Task: estimate the PET-OMAD-S+D3(BJ) (machine-learned potential) result for tetragonal HgZn3Te4 (I-42m).
Answer: mean atomic volume 28.4 Å^3/atom